{"formula": "Ba3Ga3N5", "sg": "C2/c", "xc": "r2SCAN", "highest polar longitudinal frequency [cm-1]": 682}
{"formula": "monoclinic CuH10C10P2O2I", "sg": "C2", "case": "electron carriers", "xc": "r2SCAN with spin–orbit coupling", "Seebeck coefficient at 600 K (doping 1e+18 per cm³) [μV/K]": -721, "Seebeck coefficient at 600 K (doping 1e+19 per cm³) [μV/K]": -523, "Seebeck coefficient at 600 K (doping 1e+20 per cm³) [μV/K]": -324, "Seebeck coefficient at 600 K (doping 1e+21 per cm³) [μV/K]": -125}
{"formula": "CsBr3", "sg": "Pnma", "case": "holes", "xc": "HSE06 with spin–orbit coupling", "Seebeck coefficient at 900 K (doping 1e+18 per cm³) [μV/K]": 770, "Seebeck coefficient at 900 K (doping 1e+19 per cm³) [μV/K]": 572, "Seebeck coefficient at 900 K (doping 1e+20 per cm³) [μV/K]": 373, "Seebeck coefficient at 900 K (doping 1e+21 per cm³) [μV/K]": 170}
{"formula": "orthorhombic RuIr3O8", "sg": "Immm", "xc": "r2SCAN", "formation energy [eV/atom]": -1.0}
{"formula": "SrAg4Sb2", "sg": "R-3m", "case": "holes", "xc": "r2SCAN with spin–orbit coupling", "remark": "The undoped crystal's own electrons and holes change the coefficient by 10 μV/K or more up to 10²¹ per cm³ at 300 K, up to 10²¹ at 600 K and up to 10²¹ at 900 K, and the second set's often at heavier doping and lower temperature too. Those values, of which some even have their sign reversed, hang on the overlap, and on giving electrons and holes the same relaxation time. r2SCAN can close a real gap. HSE06 gives these bands no gap", "Seebeck coefficient at 900 K (doping 1e+18 per cm³) [μV/K]": -28, "Seebeck coefficient at 900 K (doping 1e+19 per cm³) [μV/K]": -28, "Seebeck coefficient at 900 K (doping 1e+20 per cm³) [μV/K]": -26, "Seebeck coefficient at 900 K (doping 1e+21 per cm³) [μV/K]": 5}
{"formula": "HfSnO3", "sg": "R-3", "case": "at 300 K", "xc": "r2SCAN+rVV10", "median free path (heat carriers) [nm]": 160, "median speed (heat carriers) [km/s]": 2.8, "median lifetime (heat carriers) [ps]": 63}
{"formula": "monoclinic LiSbS2", "sg": "C2/c", "xc": "HSE06", "electronic permittivity": 8.68, "refractive index": 2.95, "birefringence": 0.527, "reflectance below the gap": 0.243, "electronic polarisability [Å³ per formula unit]": 14.8}
{"formula": "tetragonal AgCuHgSiS4", "sg": "I-4", "xc": "r2SCAN", "highest phonon frequency [cm-1]": 517, "highest longitudinal phonon frequency at gamma [cm-1]": 511, "mean phonon frequency [cm-1]": 208, "Debye temperature of the mean phonon frequency [K]": 399, "widest phonon gap [cm-1]": 88, "zero point energy [meV/atom]": 38.6}
{"formula": "tetragonal tungsten trioxide", "sg": "P4/nmm", "xc": "r2SCAN with spin–orbit coupling", "remark": "The undoped crystal's own electrons and holes change the coefficient by 10 μV/K or more up to 10¹⁸ per cm³ at 600 K and up to 10¹⁹ at 900 K, and the second set's often at heavier doping and lower temperature too. Those values, of which some even have their sign reversed, hang on the gap, and on giving electrons and holes the same relaxation time. r2SCAN usually makes a gap too narrow. HSE06 gives these bands a gap of 1.70 eV", "undoped Seebeck coefficient (600 K) [μV/K]": -562, "undoped Seebeck coefficient (900 K) [μV/K]": -384}
{"formula": "rhombohedral ordered Sr0.5Ca0.5O", "sg": "R-3m", "xc": "r2SCAN", "mean longitudinal polar phonon [meV]": 64}
{"formula": "monoclinic Sr6Sc2Al4O15", "sg": "C2", "xc": "HSE06", "electronic permittivity": 3.24, "refractive index": 1.80, "birefringence": 0.012, "reflectance below the gap": 0.082, "electronic polarisability [Å³ per formula unit]": 37.4}
{"formula": "zircon-type samarium arsenate", "xc": "r2SCAN", "electronic permittivity": 3.36, "ionic permittivity": 5.73, "refractive index": 1.83, "birefringence": 0.112, "reflectance below the gap": 0.086, "electronic polarisability [Å³ per formula unit]": 8.70}
{"formula": "rhombohedral potassium hexahydroxoplumbate(IV)", "sg": "R-3", "case": "electron carriers", "xc": "HSE06 with spin–orbit coupling", "highest power factor over relaxation time (300 K) [×10¹⁰ W/(m K² s)]": 2.9, "highest power factor over relaxation time (600 K) [×10¹⁰ W/(m K² s)]": 7.9, "highest power factor over relaxation time (900 K) [×10¹⁰ W/(m K² s)]": 14}
{"formula": "Pd3P2Se6S2", "sg": "P-3m1", "case": "electrons", "xc": "r2SCAN with spin–orbit coupling", "highest power factor over relaxation time (with a coefficient of at least 100 microvolt per K, 300 K) [×10¹⁰ W/(m K² s)]": 9.3}
{"formula": "triclinic K2CdSb(SH)S3", "sg": "P-1", "xc": "r2SCAN+rVV10", "rms displacement at 298 K (K, a) [Å]": 0.187, "rms displacement at 298 K (K, b) [Å]": 0.160, "rms displacement at 298 K (K, c) [Å]": 0.162, "rms displacement at 298 K (Cd, a) [Å]": 0.144, "rms displacement at 298 K (Cd, b) [Å]": 0.144, "rms displacement at 298 K (Cd, c) [Å]": 0.136}
{"formula": "orthorhombic K3LuSb2", "sg": "Ibam", "xc": "r2SCAN+rVV10", "highest phonon frequency [cm-1]": 167, "highest longitudinal phonon frequency at gamma [cm-1]": 166, "mean phonon frequency [cm-1]": 94, "Debye temperature of the mean phonon frequency [K]": 181, "widest phonon gap [cm-1]": 0, "zero point energy [meV/atom]": 17.5}
{"formula": "tetragonal Sr2Bi", "sg": "I4/mmm", "case": "electron carriers", "xc": "HSE06 with spin–orbit coupling", "highest power factor over relaxation time (300 K) [×10¹⁰ W/(m K² s)]": 4.0, "highest power factor over relaxation time (600 K) [×10¹⁰ W/(m K² s)]": 7.7, "highest power factor over relaxation time (900 K) [×10¹⁰ W/(m K² s)]": 17}
{"formula": "trigonal CdPtCl6", "sg": "P-31c", "xc": "r2SCAN+rVV10", "formation energy [eV/atom]": -1.0}
{"formula": "Mg4Ir7As6", "sg": "Im-3m", "xc": "r2SCAN", "plasma energy [eV]": 2.7, "root mean square Fermi speed [×10⁶ m/s]": 0.35, "states of both spins at Fermi level [per eV per atom]": 0.35, "electron phonon coupling lambda": 0.63, "transport electron phonon coupling": 0.65, "phonon energy below which half of the transport coupling lies [meV]": 13}
{"formula": "hexagonal BaAuSb", "sg": "P6_3/mmc", "case": "hole transport", "xc": "r2SCAN with spin–orbit coupling", "remark": "The undoped crystal's own electrons and holes change the coefficient by 10 μV/K or more up to 10²⁰ per cm³ at 300 K, up to 10²⁰ at 600 K and up to 10²⁰ at 900 K, and the second set's often at heavier doping and lower temperature too. Those values, of which some even have their sign reversed, hang on the overlap, and on giving electrons and holes the same relaxation time. r2SCAN can close a real gap", "highest power factor over relaxation time (300 K) [×10¹⁰ W/(m K² s)]": 2.9, "highest power factor over relaxation time (600 K) [×10¹⁰ W/(m K² s)]": 9.1, "highest power factor over relaxation time (900 K) [×10¹⁰ W/(m K² s)]": 20}
{"formula": "monoclinic Sr3NbO6", "sg": "P2_1/c", "xc": "r2SCAN", "formation energy [eV/atom]": -2.9}
{"formula": "tetragonal Cu2BeGeS4", "sg": "I-42m", "case": "at a temperature of 600 K", "xc": "r2SCAN", "lattice thermal conductivity (a) [W/(m K)]": 4.1, "lattice thermal conductivity (b) [W/(m K)]": 4.1, "lattice thermal conductivity (c) [W/(m K)]": 3.7}
{"formula": "CaGa2As2", "sg": "P63/mmc", "xc": "r2SCAN", "rms displacement along one axis at 0 K (Ca) [Å]": 0.053, "rms displacement along one axis at 0 K (Ga) [Å]": 0.044, "rms displacement along one axis at 0 K (As) [Å]": 0.041}
{"formula": "alpha-MgCl2", "sg": "R-3m", "case": "at 300 K", "xc": "r2SCAN+rVV10", "frequency below which heat is carried in 100 nm grains (50%) [cm-1]": 100, "frequency below which heat is carried in 100 nm grains (90%) [cm-1]": 185}
{"formula": "CrHf3Se8", "sg": "R-3m", "xc": "r2SCAN+rVV10", "highest phonon frequency [cm-1]": 250, "mean phonon frequency [cm-1]": 144, "Debye temperature of the mean phonon frequency [K]": 276, "widest phonon gap [cm-1]": 11, "zero point energy [meV/atom]": 26.8, "isochoric specific heat at 298 K [J/(g K)]": 0.234}
{"formula": "rhombohedral magnesium thiogallate", "sg": "R-3m", "case": "at a temperature of 600 K", "xc": "r2SCAN+rVV10", "median speed (heat carriers along the best direction) [km/s]": 2.3, "median lifetime (heat carriers along the best direction) [ps]": 8.3}
{"formula": "alpha-lithium boron nitride", "case": "electron carriers", "xc": "HSE06 with spin–orbit coupling", "Seebeck coefficient at 900 K (doping 1e+18 per cm³) [μV/K]": -690, "Seebeck coefficient at 900 K (doping 1e+19 per cm³) [μV/K]": -492, "Seebeck coefficient at 900 K (doping 1e+20 per cm³) [μV/K]": -296, "Seebeck coefficient at 900 K (doping 1e+21 per cm³) [μV/K]": -124}
{"formula": "orthorhombic YCrTiO5", "sg": "Pbam", "xc": "r2SCAN+U", "mean phonon frequency (Y) [cm-1]": 171, "mean phonon frequency (Cr) [cm-1]": 330, "mean phonon frequency (Ti) [cm-1]": 356, "mean phonon frequency (O) [cm-1]": 450}
{"formula": "monoclinic lithium gadolinium borate", "sg": "P2_1/c", "xc": "r2SCAN", "highest phonon frequency [cm-1]": 1424, "highest longitudinal phonon frequency at gamma [cm-1]": 1424, "mean phonon frequency [cm-1]": 500, "Debye temperature of the mean phonon frequency [K]": 960, "widest phonon gap [cm-1]": 229, "zero point energy [meV/atom]": 93.0}
{"formula": "monoclinic GaAlCrF6", "sg": "C2", "xc": "r2SCAN+U and HSE06", "elastic constant (C11) [GPa]": 67.7, "elastic constant (C12) [GPa]": 41.4, "elastic constant (C13) [GPa]": 20.0, "elastic constant (C22) [GPa]": 78.5, "elastic constant (C23) [GPa]": 19.0, "elastic constant (C33) [GPa]": 29.6}
{"formula": "M'-thulium tantalate", "case": "at a temperature of 600 K", "xc": "r2SCAN", "cubic forces at classical thermal displacements percent of harmonic": 19, "four phonon percent of heat carrying phonons scattering": 10, "tunnelling percent of conductivity": 16}
{"formula": "orthorhombic CaB2S4", "sg": "Cccm", "xc": "r2SCAN", "rms displacement along one axis at 0 K (Ca) [Å]": 0.055, "rms displacement along one axis at 0 K (B) [Å]": 0.058, "rms displacement along one axis at 0 K (S) [Å]": 0.050}